Simulation summary

Task: estimate the r²SCAN result for cubic carbon (C) (Fd3̄m).
Answer: bulk modulus 451 GPa
In the lab, C (Fd-3m) shows a bulk modulus of 442 GPa (diamond, isothermal).

Task: estimate the r²SCAN result for BeZnSi2P4 (I-4).
Answer: electronic permittivity by r2SCAN 9.12

Task: estimate the LDA against the same mixture relaxed again result for orthorhombic YCoAl₂ (Cmcm) (compare: mixture).
Answer: energy in LDA above the mixture of its competing phases -17 meV per atom

Q: What does r²SCAN give for Feᵢ in triclinic Zr₁₅N₁₆ (P1̄)?
A: The binding energy of one added Fe atom is -0.82 eV, the volume that one added Fe atom takes up is -0.2 Å³ and the change of the cell's net moment with one Fe atom added is 3.84 μB.